First-principles data

Zr4Ru7Si6 (Im-3m), Ta at the Zr position (Ta_Zr), on 1 of 8 sublattice sites / DFT-r2SCAN / density of electronic states g(E) within roughly 0.4 eV on either side of the Fermi level: 0.593 states/eV per atom
Al2Ti2GeO9 (C2/m), P at the O position (P_O) (site 3 of 7), on 1 of 18 sublattice sites / DFT-HSE06 / computed energy separation between the highest filled and lowest empty states: 0.000 eV
Ni2CuGe4 (R-3m), (0001) surface plane, 16.2 Å thin film / DFT-PBEsol / density of electronic states g(E) within roughly 0.2 eV on either side of the Fermi level: 0.439 states/eV per atom
Ta3Au (P4/mmm), (110) surface plane, 4.8 Å thin film / mBEEF / computed E_gap: 0.00 eV; vs experiment: bulk Ta3Au (A15, Pm-3n): band gap 0 eV (a metal, no gap)
Zn6S5Se (P31m), (10-10) surface plane, 11.4 Å thin film / DFT (LDA) / IP: 6.07 eV
BiIn3Se6 (P21/m), (010) surface plane, 8.3 Å thin film / DFT (LDA) / electron affinity (EA): 4.44 eV
Al4P3As (Amm2), neutral missing As atom (v_As), 32-atom cell, chemical potentials of the pure elements / DFT-HSE06 (remark: doubtful: it includes the strain energy of another functional's geometry) / defect formation energy: 4.51 eV
MoO3 (Pnna), neutral missing O atom (v_O) (next to 1 Mo), Mo-rich environment, 32 atoms per supercell / PET-OMAD-S (machine-learned potential) / defect formation energy: 0.56 eV
La2NiAu3Ge4 (P-4m2) / DFT-r2SCAN / density of electronic states g(E) within roughly 0.4 eV on either side of the Fermi level: 0.453 states/eV per atom
BaSrCd3Hg (R3m) / PET-OMAD-S (machine-learned potential) / v_t (polycrystal): 1.496 km/s / Debye temperature Θ_D from the average sound velocity: 164.4 K
Cr3Rh7 (C2/m), (110) surface plane, 14.4 Å thin film / vdW-DF-cx (remark: not the ground state) / workfunction: 4.56 eV
ZrTi4Co (P4/mmm) / EAM (force field) (remark: doubtful: it relaxed to a cell whose proportions differ from the given one's by over 8%) / Hill shear modulus: 33.76 GPa / Hill Young's modulus E_H: 91.73 GPa / elastic constant C11: 138.6 GPa / elastic constant C12: 82.29 GPa / elastic constant C13: 103.7 GPa / elastic constant C33: 117.3 GPa